Computed values

The (11-20) surface of BiKSSe [R3m] (8.3 Å thin film) was studied in WC, where its computed band gap equals 1.9 eV.
Fe substituting for Zn (4-fold site) in Zn2TiO4 [P4322] (1 in 8) was studied in PBEsol+U, where its M_tot per cell equals 4 Bohr magnetons and its highest spin moment of any atom equals 3.707 Bohr magnetons.
Within LDA, the (100) surface of SnFe2U2 [P4/mbm] (7.2 Å thin film) is found to have an electronic density of states near the Fermi level (within about 0.2 eV) of 1.924 states/eV per atom and a spin polarization ratio near the Fermi energy of 15.80 %.
Within r2SCAN, the (10-10) surface of MoSc6As2 [P-62m] (12.6 Å thin film) is found to have a work function Φ of 2.8 eV.
Within r2SCAN, the (100) surface of ordered AlP0.4Sb0.6 [I-4m2] (8.3 Å thin film) is found to have an EA of 4.1 eV.
Within BLYP, the (001) surface of PdHg [P213] (13.0 Å film) is found to have a work function Φ of 3.6 eV.
ordered Ta0.75Nb0.25NiPt [Pmm2] was studied in PBEsol, where its volume per atom equals 14 Å³ per atom.
CaTeMoO6 [P-42_1m] was studied in rev-vdW-DF2, where its formation enthalpy equals -2.2 eV atom⁻¹.
Within HSE06, the (100) surface of InAuCa [Pnma] (14.6 Å thin film) is found to have a work function Φ of 2.8 eV.
Within HSE06, Al at the Ga position in GaFeHf4 [P4/mcc] (on 1 of 4 sublattice sites) is found to have an electronic density of states near the Fermi level (within about 0.4 eV) of 0.637 states/eV per atom.
Within HSE06, Cd at the Mg position in Ir3La2MgGe4 [P-4m2] (on 1 of 4 sublattice sites) is found to have an electronic density of states near the Fermi level (within about 0.4 eV) of 0.448 states/eV per atom.
Within optB88-vdW, the (110) surface of Cu2HgSnS4 [Pmn21] (10.1 Å film) is found to have an EA of 4.9 eV.
Within PBEsol, Sn6Au5PtSb6 [R3] (near configuration) is found to have an electronic density of states near the Fermi level (within about 0.4 eV) of 0.490 states/eV per atom.
Within EAM (force field), Pt6AgAu3Cu4 [P1] is found to have a shear modulus (VRH average) of 53.67 GPa, a Hill-averaged Young's modulus of 148.3 GPa, a maximum phonon frequency at Γ (simulation cell) of 207.2 cm-1, an enthalpy of mixing ΔH_mix from the C2/m end members Pt3Ag2Cu2 and Pt3Au2Cu2 of -4.150 meV per atom, an isotropic Poisson ratio (VRH) of 0.382 and a polycrystalline longitudinal sound velocity of 3.991 km s⁻¹.
Within r2SCAN+D3(BJ)-ATM, a neutral Y-site vacancy (site 2 of 2) in ordered YSc2.5In0.5N4 [P4/mmm] (32-atom supercell, referenced to the pure elements) is found to have an E_form of 9.8 eV.
Within r2SCAN, neutral H in an interstitial position in PtHf10Sb5 [C2] (32-atom supercell, referenced to the pure elements) is found to have an E_form of -0.7 eV.